DFT results

amorphous Al2O3 with a surface OH density of 7.2 nm⁻², surface Al atom (bonded to 4 O, and to N of the adsorbate; 1.7 Å below the adsorbate-free surface's top heavy atom) beside intact adsorbed trimethyl(pyrrolidino)silane, coverage 0.90 per nm² by r2SCAN ΔSCF on r2SCAN+rVV10 geometries (remark: its lab check passed, but had no case like this; one small patch, and a learned potential made the glass; the surface is metastable, as it has a lower form; a bond of the surface opens) => ΔEB(Al 2p3/2) relative to the substrate line 0.77 eV, initial-state term of ΔEB(Al 2p3/2) relative to the substrate line 0.82 eV, screening component of the substrate-referenced aluminum 2p3/2 binding-energy shift -0.05 eV